First-principles data

Within r²SCAN+rVV10, the (102) surface of BeGeP2 (I-42d) is found to have a surface formation energy of 1.3 J m-2.

Within r²SCAN+rVV10, the (100) surface of K3SeI (Pnma) is found to have a surface formation energy of 0.3 J m-2.

The (100) surface of Nd2MgNi2 (P4/mbm) (no spin) was studied in r²SCAN, where its surface formation energy equals 1.1 J m-2.

the (111) Ag₁₆Cu₈PtO₄(PO₄)₇ surface (P1) was studied in r²SCAN (remark: may be polar), where its surface formation energy equals 0.5 J m-2.

Within r²SCAN, the (112) surface of Ge8Si15CS48 (P1) is found to have a surface formation energy of 0.4 J m-2.

Within r²SCAN, the (102) Sm₂RhGe₃ surface (Fmmm) is found to have a surface formation energy of 1.1 J m-2.

Within r²SCAN, the (010) RhSn₈Ge₁₅O₄₈ surface (P1) is found to have a surface formation energy of 0.9 J m-2.

The (01-3) surface of Al7Ti8SbN16 (P-1) was studied in r²SCAN, where its surface formation energy equals 1.1 J m-2.

the (102) ordered Cd₀.₅Zn₀.₅GeAs₂ surface (I-4) was studied in r²SCAN, where its surface formation energy equals 0.7 J m-2.

Within r²SCAN, the (101) KVMoO₆ surface (Pnma) is found to have a surface formation energy of 0.2 J m-2.

Within r²SCAN, the (011) surface of Na8Tl7Ni8(BF4)F44 (P1) (remark: may be polar) is found to have a surface formation energy of 0.4 J m-2.

the (211) Mn₅Al₈ surface (I-43m) was studied in r²SCAN, where its surface formation energy equals 1.7 J m-2.